Computed values

[DFT-PBE] cubic SbAl3N4 [P-43m]: calculated band gap = 0.00 eV